Task: estimate the r2SCAN meta-GGA result for an O atom (neighbours Zn at 2.03 Å (which has 5 O), In at 2.11 Å (5 O), In at 2.19 Å (6 O), Zn at 2.21 Å (5 O)) in amorphous InGaZnO4 (cooled at 3 K/ps) (defect-free, quenched sample 5) (remark: not checked against measurements; a learned potential made the glass).
Answer: ΔEB(O 1s, initial state) with respect to the pristine-film O average -0.47 eV

Q: What does r2SCAN+rVV10 give for the reaction O-H* + AlMe2(OiPr) → O-AlMe(OiPr)* + CH4 (AlMe2(OiPr) = isopropoxodimethylaluminium) on amorphous SiO₂ with a methylated surface, used as a model of SiOCH, having 2.8 Si-CH₃ and 1.4 OH per square nanometer (1.45 nm² cell) (remark: not checked against measurements; one patch of a glass that a learned potential made; the slab may have a lower form)?
A: The E(adsorbed products) − E(separated reactants) is -2.47 eV, the reaction energy between isolated reactants and isolated products is -2.27 eV and the desorption energy of the gaseous by-product is 0.20 eV.